AlB4Mn3 (Pmmm, no. 47) was studied in DFT (PBEsol), where its E_f equals -0.46 eV per atom.